formula	system	theory	remark	net Rh loading per cycle at T = 100 °C [atoms/nm²]	net Rh loading per cycle at T = 200 °C [atoms/nm²]
thermal atomic layer deposition of rhodium on Rh(100) with Rh(EtCp)(chd) as the precursor and H<sub>2</sub> as the co-reactant	doses: 10 Pa for 2 s then 100 Pa for 10 s, with 5 s purges, chd: 1,3-cyclohexadiene	a mean-field microkinetic model on rev-vdW-DF2 (worse than guessing on published processes)	this model missed its lab check; the model has no sink for the precursor's carbon, so any that stays limits growth; no growth of Rh, with solid C favoured; that may be false, as this functional puts deposition too far uphill	0.00	0.12